First-principles data

baddeleyite-type HfO2, H_{i}–Al_{Hf} complex, charge +1, spin 1/2, about C1 symmetry, nucleus: O with 1 Al at 1.99 Å and 3 Hf at 2.21 to 2.61 Å, 2.47 Å from the atom with the most spin
functional: HSE
remark: a lower, rearranged state exists
principal ¹⁷O hyperfine value (smallest in size): -2.15 MHz
principal ¹⁷O hyperfine value (middle in size): -2.19 MHz
principal ¹⁷O hyperfine value (largest in size): -59.8 MHz
core-polarization part of the isotropic ¹⁷O hyperfine coupling: 16.2 MHz

bcc Mo(110) / Ti-terminated C49 TiSi2(010) junction, stacking listed from the bottom, 9:5 coincidence supercell, up to 1.5% strain, close-packed rows aligned
functional: LAK + Landauer transport
remark: the same calculation in r2SCAN missed its lab check on sharp joins of pure metals; an idealized interface; may not be converged
specific resistance: 8.10 fΩ m²
mean electron reflection probability (incident from the lower Mo): 91.7 %
mean electron reflection probability (incident from the upper TiSi2): 57.6 %
Landauer conductance per area: 0.09213 ×10¹⁵ S/m²

β-Si3N4 (P6_3/m, hexagonal), Se_{N} defect, N position 2c on the triad axis, defect charge +1, n_defect = 1 × 10²⁰ cm⁻³, carrier–phonon scattering omitted, orientation-averaged
functional: PBEsol (partly with r2SCAN force constants) + T-matrix and Boltzmann transport
remark: the same calculation in r2SCAN missed its lab check on dopants that give free carriers; the defect's scattering is probably a little low; this method makes the pure crystal's conductivity far too high; a defect's relative effect may be much too large
reduction of the lattice thermal conductivity at 300 K: 56 %

breaking of the Si-N bond in a cluster model of SiCN, Si(OH)3-N(CH3)2, by HF with H3O⁺ participation in the aqueous phase, microsolvated by 3 additional H2O, c(preassociated etchant) = 1 mol/L, associative path
functional: ωB97M-V/SMD//B3LYP-D4
remark: this method missed its lab check
Gibbs energy of the reactant complex relative to the separated reactants (25 °C): -40.2 kJ/mol
Gibbs energy of the first transition state relative to the separated reactants (Si-F forms and H transfer, 25 °C): -23.4 kJ/mol
Gibbs energy of the intermediate relative to the separated reactants (adduct, 25 °C): -73.1 kJ/mol
Gibbs energy of the second transition state relative to the separated reactants (Si-N breaks and H transfer, 25 °C): -40.6 kJ/mol
Gibbs energy of the product complex relative to the separated reactants (25 °C): -132.1 kJ/mol